Relaxed structures from a DFT study of interstitial As at the 30° Shockley partial in Si (Fd-3m)

They can include metastable forms and reference structures, such as a clean host or a free molecule. Learned potentials proposed many of the starting structures, and made any amorphous part.

The defect in the dipole's cell (AsSi576, charge -1), relaxed in r2SCAN:
577
Lattice="20.5541 -18.8822 0.9265 19.5229 18.8822 -0.7957 0 0 15.3992" pbc="T T T"
Si 11.993 9.033 -0.315
Si 27.567 9.821 -0.266
Si 25.382 6.668 -0.173
Si 25.362 9.017 -0.185
Si 14.234 9.814 -0.202
Si 14.259 12.182 -0.182
Si 16.551 3.532 -0.081
Si 23.225 3.528 -0.062
Si 16.5 5.889 -0.148
Si 23.172 5.88 -0.121
Si 18.726 6.668 -0.12
Si 18.707 9.025 -0.138
Si 20.931 9.806 -0.134
Si 20.941 12.163 -0.109
Si 23.161 12.949 -0.135
Si 16.502 12.956 -0.119
Si 16.563 15.315 -0.052
Si 23.197 15.305 -0.071
Si 21.016 2.74 -0.039
Si 18.807 16.107 -0.024
Si 12.381 -0.413 0.14
Si 18.91 -0.399 0.087
Si 14.551 0.389 0.07
Si 21.112 0.385 0.071
Si 12.423 -2.781 0.265
Si 25.744 -2.745 0.262
Si 28.09 -6.659 0.412
Si 10.289 -6.039 0.433
Si 10.286 -3.73 0.434
Si 30.325 -3.434 0.449
Si 30.322 -5.828 0.521
Si 8.049 -6.73 0.553
Si 5.881 -2.773 0.667
Si 32.6 -2.725 0.817
Si 5.959 -0.392 0.844
Si 3.796 0.41 0.933
Si 39.568 -0.408 1.061
Si 37.381 0.395 1.1
Si 32.843 -0.4 1.167
Si 4.068 2.765 1.157
Si 6.335 3.532 1.24
Si 6.379 5.896 1.318
Si 33.111 3.587 1.421
Si 33.127 5.928 1.468
Si 8.627 6.65 1.52
Si 28.696 6.71 1.607
Si 28.684 9.048 1.631
Si 10.877 9.841 1.585
Si 9.191 -0.626 1.714
Si 10.952 2.695 1.681
Si 30.894 2.881 1.665
Si 13.137 5.881 1.683
Si 26.501 5.886 1.739
Si 15.357 9.032 1.737
Si 24.254 9.798 1.749
Si 13.175 3.518 1.764
Si 26.543 3.531 1.79
Si 19.842 5.88 1.814
Si 15.368 6.67 1.761
Si 22.059 6.663 1.804
Si 22.038 9.016 1.788
Si 17.59 9.811 1.783
Si 24.255 12.147 1.772
Si 17.608 12.17 1.808
Si 19.839 12.953 1.825
Si 17.678 2.743 1.868
Si 24.341 2.741 1.867
Si 19.895 3.525 1.875
Si 19.892 15.311 1.893
Si 22.118 16.107 1.878
Si 15.595 -0.402 2.045
Si 22.233 -0.403 2.007
Si 28.779 -0.367 1.956
Si 11.249 0.368 2.037
Si 17.798 0.39 2.01
Si 24.423 0.387 1.986
Si 17.969 -16.118 2.082
Si 20.193 -15.32 2.069
Si 20.241 -12.963 2.145
Si 20.172 -3.539 2.119
Si 15.724 -2.757 2.13
Si 22.387 -2.755 2.128
Si 15.815 -12.168 2.194
Si 22.47 -12.178 2.164
Si 15.818 -9.818 2.224
Si 22.487 -9.818 2.196
Si 18.033 -9.032 2.189
Si 24.719 -9.037 2.246
Si 18.011 -6.679 2.18
Si 24.709 -6.675 2.227
Si 13.569 -5.911 2.24
Si 20.227 -5.894 2.173
Si 13.527 -3.557 2.191
Si 26.9 -3.517 2.227
Si 11.385 -9.074 2.344
Si 26.939 -5.882 2.307
Si 9.173 -2.886 2.325
Si 29.123 -2.69 2.305
Si 30.835 0.635 2.264
Si 29.202 -9.85 2.406
Si 11.375 -6.735 2.368
Si 31.451 -6.662 2.47
Si 6.944 -5.958 2.497
Si 6.964 -3.619 2.542
Si 33.701 -5.912 2.665
Si 33.747 -3.55 2.725
Si 7.263 0.366 2.692
Si 36.01 -2.773 2.804
Si 2.73 -0.407 2.853
Si 0.542 0.398 2.901
Si 36.257 -0.413 2.997
Si 34.084 0.402 3.1
Si 7.482 2.707 3.148
Si 34.2 2.768 3.305
Si 32.024 6.705 3.416
Si 9.751 3.434 3.537
Si 9.755 5.826 3.479
Si 29.78 6.026 3.549
Si 11.994 9.03 3.537
Si 29.785 3.721 3.556
Si 11.99 6.65 3.582
Si 27.581 9.808 3.583
Si 14.318 2.736 3.732
Si 27.646 2.767 3.723
Si 16.494 5.884 3.703
Si 23.179 5.881 3.729
Si 18.721 6.665 3.731
Si 25.391 6.669 3.672
Si 18.707 9.023 3.71
Si 25.367 9.02 3.663
Si 14.233 9.812 3.653
Si 20.931 9.807 3.715
Si 14.254 12.179 3.675
Si 20.947 12.164 3.738
Si 16.495 12.957 3.735
Si 23.17 12.951 3.712
Si 21.021 2.741 3.812
Si 16.543 3.526 3.772
Si 23.229 3.528 3.787
Si 16.55 15.318 3.804
Si 23.22 15.309 3.773
Si 18.791 16.107 3.83
Si 18.937 -0.398 3.935
Si 25.497 -0.398 3.945
Si 21.133 0.388 3.923
Si 27.663 0.399 3.864
Si 21.28 -16.115 3.987
Si 16.885 -15.316 4.032
Si 23.522 -15.32 4.016
Si 19.051 -2.752 4.034
Si 12.228 -0.43 4.047
Si 14.439 0.385 3.952
Si 16.915 -12.961 4.101
Si 23.578 -12.961 4.092
Si 19.135 -12.173 4.078
Si 19.144 -9.817 4.111
Si 21.367 -9.034 4.118
Si 21.348 -6.678 4.106
Si 16.899 -5.896 4.106
Si 23.573 -5.897 4.137
Si 16.845 -3.543 4.055
Si 23.52 -3.541 4.075
Si 12.416 -2.777 4.122
Si 25.738 -2.745 4.116
Si 25.82 -12.185 4.16
Si 12.506 -9.844 4.24
Si 25.845 -9.817 4.184
Si 14.71 -9.036 4.16
Si 14.69 -6.686 4.154
Si 28.085 -9.035 4.302
Si 28.093 -6.655 4.257
Si 10.246 -5.92 4.289
Si 10.227 -3.559 4.297
Si 30.34 -3.445 4.287
Si 8.046 -6.728 4.404
Si 30.332 -5.835 4.354
Si 5.923 -2.792 4.508
Si 32.631 -2.736 4.645
Si 6.143 -0.43 4.63
Si 3.938 0.392 4.734
Si 30.925 0.593 4.742
Si 39.49 -0.406 4.934
Si 32.984 -0.407 5.011
Si 37.29 0.395 4.983
Si 4.089 2.757 4.995
Si 6.351 3.522 5.073
Si 33.129 3.609 5.249
Si 6.388 5.891 5.159
Si 33.135 5.945 5.32
Si 30.928 2.854 5.377
Si 8.633 6.65 5.365
Si 10.876 9.847 5.433
Si 10.925 2.68 5.546
Si 13.128 5.87 5.537
Si 28.692 6.725 5.51
Si 28.684 9.06 5.507
Si 13.16 3.502 5.619
Si 26.538 3.546 5.646
Si 26.496 5.898 5.598
Si 15.362 6.661 5.613
Si 15.357 9.023 5.587
Si 22.037 9.016 5.636
Si 17.59 9.806 5.631
Si 24.253 9.796 5.597
Si 24.251 12.145 5.625
Si 28.973 -0.359 5.71
Si 17.682 2.745 5.716
Si 24.34 2.745 5.723
Si 19.897 3.528 5.724
Si 19.843 5.882 5.662
Si 22.06 6.663 5.652
Si 17.612 12.166 5.653
Si 19.843 12.953 5.67
Si 19.9 15.311 5.733
Si 22.129 16.108 5.715
Si 17.818 0.392 5.839
Si 17.954 -16.119 5.941
Si 20.183 -15.321 5.926
Si 15.626 -0.402 5.854
Si 22.232 -0.402 5.874
Si 24.425 0.391 5.861
Si 20.235 -12.962 5.997
Si 15.823 -12.16 6.043
Si 22.465 -12.174 6.017
Si 22.487 -9.814 6.047
Si 18.036 -9.028 6.042
Si 18.012 -6.676 6.034
Si 20.228 -5.892 6.025
Si 13.533 -3.559 6.041
Si 20.171 -3.538 5.971
Si 15.728 -2.756 5.973
Si 22.386 -2.754 5.981
Si 11.094 0.348 5.987
Si 15.821 -9.812 6.076
Si 24.72 -9.032 6.097
Si 24.714 -6.669 6.076
Si 13.575 -5.912 6.084
Si 26.915 -3.509 6.072
Si 29.153 -2.691 6.142
Si 11.387 -9.074 6.17
Si 11.379 -6.737 6.17
Si 26.949 -5.877 6.153
Si 29.203 -9.848 6.254
Si 31.446 -6.651 6.322
Si 9.147 -2.877 6.303
Si 6.938 -5.959 6.351
Si 6.947 -3.623 6.42
Si 33.694 -5.896 6.518
Si 33.732 -3.527 6.593
Si 2.788 -0.404 6.639
Si 7.104 0.395 6.642
Si 35.998 -2.765 6.665
Si 0.595 0.399 6.696
Si 36.167 -0.4 6.907
Si 9.149 -0.624 6.958
Si 33.959 0.419 7.019
Si 7.454 2.726 7.017
Si 34.161 2.78 7.158
Si 9.748 5.834 7.332
Si 32.028 6.713 7.269
Si 9.736 3.445 7.393
Si 29.853 3.541 7.384
Si 29.828 5.903 7.387
Si 11.986 6.654 7.432
Si 11.993 9.034 7.385
Si 27.564 9.829 7.434
Si 25.38 6.674 7.526
Si 25.36 9.022 7.514
Si 14.234 9.814 7.498
Si 14.26 12.182 7.519
Si 14.331 2.736 7.579
Si 27.66 2.767 7.565
Si 16.55 3.533 7.621
Si 23.226 3.529 7.64
Si 16.5 5.888 7.553
Si 23.171 5.882 7.58
Si 18.725 6.669 7.58
Si 18.707 9.025 7.561
Si 20.931 9.807 7.565
Si 20.942 12.163 7.589
Si 23.162 12.949 7.563
Si 16.504 12.954 7.578
Si 16.565 15.313 7.646
Si 23.199 15.305 7.626
Si 27.841 0.42 7.652
Si 21.017 2.741 7.663
Si 18.81 16.107 7.672
Si 21.295 -16.116 7.828
Si 12.379 -0.412 7.842
Si 18.911 -0.398 7.793
Si 25.629 -0.392 7.753
Si 14.548 0.389 7.773
Si 21.116 0.387 7.781
Si 16.864 -15.321 7.888
Si 23.534 -15.322 7.854
Si 23.583 -12.962 7.935
Si 19.131 -12.175 7.931
Si 16.838 -3.539 7.907
Si 23.531 -3.533 7.921
Si 19.045 -2.751 7.885
Si 16.909 -12.963 7.955
Si 25.826 -12.19 8.004
Si 19.146 -9.818 7.962
Si 25.847 -9.821 8.032
Si 14.706 -9.037 8.012
Si 21.369 -9.032 7.969
Si 14.682 -6.687 8.007
Si 21.355 -6.674 7.955
Si 16.892 -5.893 7.958
Si 23.581 -5.891 7.986
Si 12.422 -2.78 7.966
Si 25.758 -2.743 7.963
Si 12.492 -9.823 8.092
Si 28.089 -6.654 8.11
Si 10.289 -6.039 8.133
Si 10.286 -3.73 8.134
Si 28.085 -9.036 8.152
Si 30.326 -5.829 8.21
Si 30.329 -3.436 8.153
Si 8.047 -6.724 8.253
Si 5.883 -2.772 8.364
Si 32.606 -2.717 8.522
Si 5.964 -0.391 8.535
Si 3.804 0.411 8.621
Si 39.578 -0.408 8.743
Si 37.392 0.396 8.784
Si 4.071 2.766 8.854
Si 6.337 3.533 8.938
Si 32.841 -0.376 8.96
Si 6.38 5.898 9.017
Si 33.12 3.602 9.129
Si 33.133 5.941 9.175
Si 8.628 6.653 9.219
Si 28.699 6.721 9.307
Si 28.686 9.058 9.328
Si 10.877 9.848 9.283
Si 9.189 -0.626 9.414
Si 10.951 2.695 9.381
Si 30.911 2.869 9.355
Si 13.136 5.883 9.383
Si 26.503 5.9 9.437
Si 15.357 9.033 9.438
Si 24.253 9.801 9.449
Si 13.174 3.519 9.465
Si 26.551 3.549 9.495
Si 19.841 5.882 9.514
Si 15.367 6.671 9.461
Si 22.059 6.665 9.504
Si 22.037 9.018 9.487
Si 17.591 9.811 9.482
Si 24.254 12.149 9.472
Si 17.61 12.17 9.507
Si 19.841 12.953 9.523
Si 17.678 2.743 9.568
Si 24.354 2.745 9.564
Si 19.895 3.527 9.575
Si 19.895 15.31 9.59
Si 22.121 16.107 9.574
Si 15.593 -0.401 9.746
Si 22.281 -0.398 9.695
Si 28.835 -0.374 9.658
Si 11.246 0.368 9.738
Si 17.796 0.39 9.711
Si 24.493 0.391 9.673
Si 17.973 -16.118 9.781
Si 20.197 -15.32 9.767
Si 20.242 -12.962 9.844
Si 20.178 -3.534 9.817
Si 15.724 -2.755 9.83
Si 22.395 -2.751 9.826
Si 15.822 -12.162 9.898
Si 22.472 -12.177 9.863
Si 15.822 -9.812 9.925
Si 22.488 -9.817 9.896
Si 18.037 -9.028 9.89
Si 24.72 -9.036 9.946
Si 18.016 -6.675 9.879
Si 24.711 -6.674 9.928
Si 13.57 -5.909 9.941
Si 20.233 -5.889 9.872
Si 13.527 -3.555 9.892
Si 26.904 -3.52 9.93
Si 30.905 0.597 9.929
Si 11.388 -9.069 10.047
Si 26.942 -5.884 10.009
Si 9.172 -2.885 10.025
Si 29.128 -2.699 10.015
Si 29.202 -9.846 10.106
Si 11.376 -6.731 10.069
Si 31.451 -6.65 10.171
Si 6.942 -5.954 10.197
Si 6.963 -3.616 10.242
Si 33.703 -5.897 10.361
Si 33.747 -3.531 10.436
Si 7.26 0.366 10.391
Si 36.022 -2.772 10.504
Si 2.746 -0.406 10.538
Si 0.565 0.4 10.58
Si 36.332 -0.421 10.697
Si 34.178 0.382 10.791
Si 7.481 2.708 10.847
Si 34.214 2.755 10.998
Si 32.031 6.709 11.124
Si 9.75 3.436 11.236
Si 29.802 3.726 11.244
Si 9.754 5.828 11.178
Si 29.787 6.029 11.241
Si 11.993 9.036 11.237
Si 11.989 6.654 11.281
Si 27.58 9.811 11.282
Si 14.317 2.737 11.431
Si 27.662 2.786 11.42
Si 16.494 5.885 11.403
Si 23.181 5.882 11.426
Si 18.721 6.667 11.43
Si 25.392 6.675 11.372
Si 18.706 9.024 11.411
Si 25.367 9.024 11.363
Si 14.232 9.819 11.351
Si 20.931 9.808 11.415
Si 14.255 12.188 11.374
Si 20.947 12.166 11.439
Si 16.5 12.956 11.433
Si 23.169 12.952 11.413
Si 21.026 2.742 11.508
Si 16.543 3.527 11.471
Si 23.235 3.529 11.485
Si 16.558 15.314 11.505
Si 23.219 15.31 11.473
Si 18.799 16.108 11.526
Si 18.951 -0.397 11.624
Si 25.56 -0.387 11.649
Si 21.152 0.389 11.607
Si 27.744 0.427 11.573
Si 21.286 -16.114 11.683
Si 16.893 -15.316 11.731
Si 23.525 -15.318 11.713
Si 19.054 -2.751 11.731
Si 12.226 -0.43 11.747
Si 14.437 0.386 11.652
Si 16.92 -12.961 11.803
Si 23.58 -12.959 11.791
Si 19.139 -12.172 11.779
Si 19.147 -9.816 11.811
Si 21.37 -9.031 11.818
Si 21.352 -6.674 11.806
Si 16.902 -5.894 11.805
Si 23.578 -5.893 11.837
Si 16.848 -3.542 11.754
Si 23.527 -3.534 11.772
Si 12.416 -2.776 11.822
Si 25.747 -2.739 11.819
Si 25.822 -12.183 11.859
Si 12.51 -9.841 11.942
Si 25.847 -9.815 11.885
Si 14.713 -9.033 11.861
Si 14.693 -6.684 11.854
Si 28.087 -9.03 12.003
Si 28.096 -6.649 11.962
Si 10.245 -5.918 11.99
Si 10.226 -3.557 11.997
Si 30.345 -3.432 12.003
Si 8.045 -6.726 12.103
Si 30.337 -5.824 12.06
Si 5.922 -2.79 12.209
Si 6.139 -0.429 12.331
Si 32.636 -2.712 12.355
Si 3.934 0.393 12.435
Si 31.01 0.621 12.395
Si 39.545 -0.408 12.618
Si 33.061 -0.391 12.698
Si 37.369 0.396 12.663
Si 4.088 2.758 12.695
Si 6.35 3.522 12.773
Si 6.388 5.891 12.859
Si 33.135 3.585 12.951
Si 33.138 5.926 13.023
Si 30.932 2.853 13.075
Si 8.633 6.652 13.064
Si 10.876 9.853 13.134
Si 10.924 2.681 13.245
Si 13.127 5.871 13.236
Si 28.694 6.721 13.205
Si 28.685 9.056 13.201
Si 13.159 3.503 13.318
Si 26.543 3.548 13.349
Si 26.498 5.898 13.295
Si 15.361 6.663 13.311
Si 22.062 6.663 13.35
Si 15.356 9.026 13.285
Si 22.037 9.015 13.336
Si 17.59 9.807 13.332
Si 24.253 9.796 13.299
Si 24.251 12.145 13.326
Si 17.684 2.745 13.413
Si 24.345 2.746 13.42
Si 19.899 3.527 13.421
Si 19.844 5.882 13.361
Si 17.612 12.167 13.355
Si 19.843 12.953 13.371
Si 19.9 15.311 13.435
Si 22.128 16.109 13.417
Si 15.63 -0.402 13.549
Si 28.97 -0.386 13.502
Si 17.824 0.392 13.53
Si 24.431 0.392 13.55
Si 17.968 -16.118 13.639
Si 20.191 -15.318 13.623
Si 22.239 -0.402 13.561
Si 20.239 -12.961 13.696
Si 15.823 -12.165 13.743
Si 22.467 -12.174 13.716
Si 22.486 -9.815 13.746
Si 18.036 -9.03 13.741
Si 18.012 -6.677 13.733
Si 20.229 -5.893 13.724
Si 13.534 -3.559 13.74
Si 20.173 -3.538 13.67
Si 15.73 -2.756 13.671
Si 22.388 -2.754 13.679
Si 11.091 0.348 13.687
Si 15.821 -9.815 13.776
Si 24.719 -9.035 13.797
Si 24.712 -6.673 13.778
Si 13.575 -5.912 13.783
Si 26.909 -3.518 13.772
Si 11.387 -9.074 13.871
Si 11.379 -6.737 13.869
Si 26.943 -5.882 13.86
Si 29.14 -2.705 13.855
Si 29.204 -9.846 13.954
Si 31.446 -6.645 14.029
Si 9.146 -2.876 14.003
Si 6.937 -5.96 14.052
Si 6.946 -3.623 14.121
Si 33.696 -5.886 14.218
Si 33.739 -3.516 14.294
Si 2.788 -0.404 14.348
Si 7.098 0.395 14.346
Si 36.011 -2.76 14.36
Si 0.596 0.398 14.408
Si 36.259 -0.401 14.568
Si 9.146 -0.623 14.659
Si 34.073 0.388 14.707
Si 7.452 2.726 14.718
Si 34.171 2.752 14.861
As 30.921 0.157 15.019
Si 9.747 5.833 15.032
Si 32.016 6.697 14.965
Si 9.735 3.444 15.092
Si 29.845 3.515 15.081
Si 29.813 5.884 15.083
Si 11.985 6.653 15.131
Si 14.331 2.736 15.277
Si 27.649 2.741 15.262
Si 27.74 0.391 15.358
Si 21.295 -16.115 15.529
Si 25.55 -0.395 15.484
Si 16.863 -15.327 15.585
Si 23.534 -15.323 15.555
Si 23.583 -12.964 15.635
Si 19.131 -12.178 15.63
Si 16.838 -3.541 15.606
Si 23.525 -3.54 15.622
Si 19.046 -2.753 15.583
Si 16.911 -12.969 15.654
Si 25.825 -12.192 15.704
Si 19.144 -9.821 15.661
Si 25.846 -9.823 15.732
Si 14.702 -9.042 15.71
Si 21.367 -9.035 15.668
Si 14.68 -6.691 15.706
Si 21.351 -6.678 15.655
Si 16.89 -5.896 15.656
Si 23.575 -5.896 15.686
Si 12.49 -9.836 15.79
Si 28.083 -9.038 15.852
